DFT results

Calculations on C on Si's site near the interface of nitrided SiO2 on the polar faces of 4H-SiC (0.7 Å into the 4H-SiC from interface 1, the Si face, (0001), of 4H-SiC against nitrided SiO2) with HSE (remark: one site in one model; shallow levels aren't counted) yield a thermodynamically stable charge state with EF at the 4H-SiC valence band maximum of 1 e and a stable charge q for a Fermi energy at the 4H-SiC conduction-band edge of -2 e.